DFT results

gas-phase reaction BCl3 + HN(CH3)2 → BCl2N(CH3)2 + HCl; CCSD(T)//ωB97X-D3(BJ); Δ_rH(298 K) -71.3 kJ mol⁻¹
gas-phase ligand exchange between PtCl2(CO)2 and AlI3 to form PtClI(CO)2 and AlClI2; PBE0-D3(BJ)//ωB97X-D3(BJ) (remark: not checked against measurements); Δ_rH(298 K) -45.2 kJ mol⁻¹
gas-phase silylation TiCpCl3 + SiH4 → Ti(SiH3)Cl3 + CpH; PW6B95-D3(BJ)//ωB97X-D3(BJ) (remark: not checked against measurements); Δ_rH(298 K) 192.6 kJ mol⁻¹
gas-phase reaction SiI3OC(CH3)(CHC(CH3)(O)) → SiIOC(CH3)(CHC(CH3)(O)) + I2; PBE0-D3(BJ) (remark: not checked against measurements); Δ_rH(298 K) 193.6 kJ mol⁻¹; reaction entropy at 298 K and 1 bar 159 J/(mol K)
gas-phase ligand exchange between MoBr4 and Si2H6 to form MoHBr3 and SiH3SiH2Br; r2SCAN-D4//ωB97X-D3(BJ) (remark: not checked against measurements); Δ_rH(298 K) 41.1 kJ mol⁻¹
the gas-phase ligand exchange IrCl(CO)3 + BH3 → IrH(CO)3 + BH2Cl; ωB97M-V//ωB97X-D3(BJ) (remark: not checked against measurements); Δ_rH(298 K) -30.3 kJ mol⁻¹; ΔG_rxn (100 °C, 1 bar) -38.3 kJ mol⁻¹; ΔG_rxn (200 °C, 1 bar) -40.7 kJ mol⁻¹; ΔG_rxn (300 °C, 1 bar) -43.0 kJ mol⁻¹; ΔG_rxn (400 °C, 1 bar) -45.4 kJ mol⁻¹
gas-phase reaction BMe2(OEt) → BMe2(OH) + C2H4; ωB97M-V//PBE0-D3(BJ) (remark: not checked against measurements); ΔH_rxn at 298 K 58.6 kJ mol⁻¹; Gibbs free energy change of the reaction at 298 K and 1 bar 12 kJ mol⁻¹; Gibbs free energy change of the reaction at 500 K and 1 bar -20 kJ mol⁻¹; Gibbs free energy change of the reaction at 700 K and 1 bar -52 kJ mol⁻¹
the gas-phase insertion MoOCl4 + SiF2 → MoO(SiClF2)Cl3; r2SCAN-D4//ωB97X-D3(BJ) (remark: the same calculation in ωB97M-V missed its lab check on transition metals' reaction enthalpies); Δ_rH(298 K) -195.7 kJ mol⁻¹
gas-phase reaction MoOCl3 + CH3OH → MoO(CH3O)Cl2 + HCl; PW6B95-D3(BJ)//ωB97X-D3(BJ) (remark: the same calculation in ωB97M-V missed its lab check on transition metals' reaction enthalpies); Δ_rH(298 K) 1.1 kJ mol⁻¹
gas-phase ligand exchange between ZnCl2 and Si2H6 to form ZnHCl and SiH3SiH2Cl; PW6B95-D3(BJ)//ωB97X-D3(BJ) (remark: not checked against measurements); Δ_rH(298 K) 25.9 kJ mol⁻¹
gas-phase reaction SiCl3(CH2CH2CH3) + cyclo[NHSiH2NHSiH2] → SiCl2(CH2CH2CH3)(NHSiH2NHSiH2Cl), second reactant: a molecular model of a silazane ring of two Si; surface modeled: silicon nitride; r2SCAN-D4//ωB97X-D3(BJ) (remark: not checked against measurements; a structure keeps a stray imaginary mode); Δ_rH(298 K) -122.3 kJ mol⁻¹
gas-phase reaction BiH3 + NH3 → BiH2(NH2) + H2; CCSD(T)//PBE0-D3(BJ) (remark: not checked against measurements); ΔH_rxn at 298 K 43.6 kJ mol⁻¹
the gas-phase silylation RuF5 + SiH4 → Ru(SiH3)F4 + HF; r2SCAN-D4//ωB97X-D3(BJ) (remark: not checked against measurements; spin-contaminated; a species has a lower, rearranged form; a species is a high-lying doublet, not what would really form); Δ_rH(298 K) -68.9 kJ mol⁻¹
gas-phase reaction Al(CH3CH(CH2)CH3)2(hfac) → Al(CF2C(O)CHC(CF3)O)(CH3CH(CH2)CH3) + CH3CH(CH2F)CH3, hfac: hexafluoroacetylacetonate; rev-vdW-DF2//PBE0-D3(BJ) (remark: not checked against measurements); Δ_rH(298 K) 95.2 kJ mol⁻¹
gas-phase reaction MoOCl4 + H2 → Mo(O)HCl3 + HCl; r2SCAN-D4//PBE0-D3(BJ) (remark: not checked against measurements); ΔH_rxn at 298 K 63.3 kJ mol⁻¹
the gas-phase reaction Ru(C2H5)Cp(CO) + HOSiH2OSiH2OH → RuH(OSiH2OSiH2OH)(C2H5)Cp(CO), second reactant: a molecular model of a pair of neighbouring silanols; surface modeled: silica; PBE0-D3(BJ)//ωB97X-D3(BJ) (remark: not checked against measurements; a species has a lower, rearranged form); Δ_rH(298 K) 24.8 kJ mol⁻¹
gas-phase ligand exchange between WCl5 and AlI3 to form WCl4I and AlClI2; ωB97M-V//ωB97X-D3(BJ) (remark: not checked against measurements; strong spin-orbit coupling is left out); Δ_rH(298 K) -12.3 kJ mol⁻¹; ΔG_rxn (100 °C, 1 bar) -18.5 kJ mol⁻¹; ΔG_rxn (200 °C, 1 bar) -20.3 kJ mol⁻¹; ΔG_rxn (300 °C, 1 bar) -22.2 kJ mol⁻¹; ΔG_rxn (400 °C, 1 bar) -24.1 kJ mol⁻¹
gas-phase reaction Hf(CH3O)(MeCp)2(CH3) → Hf(CH3O)(MeCp)(CH3) + MeCp; r2SCAN+rVV10//PBE0-D3(BJ) (remark: not checked against measurements); Δ_rH(298 K) 374.3 kJ mol⁻¹
gas-phase reaction MoCp2H2 + NH3 → MoCp2H(NH2) + H2; ωB97M(2)//PBE0-D3(BJ) (remark: not checked against measurements); ΔH_rxn at 298 K 77.0 kJ mol⁻¹
gas-phase reaction Bi(OiPr)3 + NH3 → Bi(NH2)(OiPr)2 + iPrOH; ωB97M-V//PBE0-D3(BJ) (remark: not checked against measurements); ΔH_rxn at 298 K 39.8 kJ mol⁻¹; Gibbs free energy change of the reaction at 298 K and 1 bar 24 kJ mol⁻¹; Gibbs free energy change of the reaction at 500 K and 1 bar 11 kJ mol⁻¹; Gibbs free energy change of the reaction at 700 K and 1 bar -3 kJ mol⁻¹
homogeneous gas reaction in which Rh(CH2CHCH2)(CO)2 oxidatively adds NH3 to afford RhH(CH2CHCH2)(NH2)(CO)2; ωB97M-V//ωB97X-D3(BJ) (remark: this method missed its lab check on transition metals' reaction enthalpies; a species has a lower, rearranged form); Δ_rH(298 K) 121.1 kJ mol⁻¹; ΔG_rxn (100 °C, 1 bar) 176.9 kJ mol⁻¹; ΔG_rxn (200 °C, 1 bar) 191.8 kJ mol⁻¹; ΔG_rxn (300 °C, 1 bar) 206.5 kJ mol⁻¹; ΔG_rxn (400 °C, 1 bar) 220.9 kJ mol⁻¹
gas-phase reaction HfCl4 + H2O → HfCl3(OH) + HCl; r2SCAN-D4//PBE0-D3(BJ) (remark: not checked against measurements); ΔH_rxn at 298 K 12.7 kJ mol⁻¹
gas-phase reaction Rh(OAc)3 + NH3 → Rh(NH2)(OAc)2 + AcOH; r2SCAN-D4//PBE0-D3(BJ) (remark: not checked against measurements); ΔH_rxn at 298 K 102.1 kJ mol⁻¹
homogeneous gas reaction in which Ru(CO)4 oxidatively adds Si2H6 to afford Ru(SiH3)2(CO)4; PBE0-D3(BJ)//ωB97X-D3(BJ) (remark: the same calculation in ωB97M-V missed its lab check on transition metals' reaction enthalpies); Δ_rH(298 K) -179.2 kJ mol⁻¹
formation of Ir(SiH2Cl)Cl2 from IrCl3 and SiH2 via gas-phase insertion; CCSD(T)//ωB97X-D3(BJ) (remark: the same calculation in ωB97M-V missed its lab check on transition metals' reaction enthalpies; a large T1 diagnostic; strong spin-orbit coupling is left out); Δ_rH(298 K) -405.1 kJ mol⁻¹
gas-phase reaction CH3CH(CH3)CH3 → CH3C(CH3)CH3 + H; ωB97M-V//PBE0-D3(BJ) (remark: not checked against measurements); Δ_rH(298 K) 400.8 kJ mol⁻¹
the gas-phase reaction Nb(NtBu)(NEt2)3 + H2 → Nb(NtBu)H(NEt2)2 + HNEt2; r2SCAN-D4//PBE0-D3(BJ) (remark: not checked against measurements); ΔH_rxn at 298 K 78.3 kJ mol⁻¹
the gas-phase protolysis Al(N(CH3)2)3 + CH3OH → Al(N(CH3)2)2(CH3O) + HN(CH3)2; ωB97M-V//ωB97X-D3(BJ); Δ_rH(298 K) -47.8 kJ mol⁻¹; ΔG_rxn (100 °C, 1 bar) -58.2 kJ mol⁻¹; ΔG_rxn (200 °C, 1 bar) -60.7 kJ mol⁻¹; ΔG_rxn (300 °C, 1 bar) -63.1 kJ mol⁻¹; ΔG_rxn (400 °C, 1 bar) -65.4 kJ mol⁻¹
gas-phase ligand exchange between MoO2Cl2 and SiH2I2 to form MoO2ClI and SiH2ClI; r2SCAN-D4//ωB97X-D3(BJ) (remark: not checked against measurements); Δ_rH(298 K) -13.0 kJ mol⁻¹
the gas-phase oxygen transfer WOCl4 + CO → WCl4 + CO2; PBE0-D3(BJ)//ωB97X-D3(BJ) (remark: the same calculation in ωB97M-V missed its lab check on transition metals' reaction enthalpies; strong spin-orbit coupling is left out); Δ_rH(298 K) 0.8 kJ mol⁻¹
gas-phase reaction Al(CH3)3 + SiH3OSiOSiH3 → Al(Si(CH3)(OSiH3)2)(CH3)2, second reactant: a molecular model of a twofold Si, which is a silylene; surface modeled: silica; r2SCAN-D4//ωB97X-D3(BJ) (remark: not checked against measurements; the new group bends back onto the metal, which a surface may not allow); Δ_rH(298 K) -150.8 kJ mol⁻¹
gas-phase reaction AlHBr2 → AlBr + HBr; optB88-vdW//PBE0-D3(BJ) (remark: the same calculation in ωB97M-V missed its lab check); Δ_rH(298 K) 197.9 kJ mol⁻¹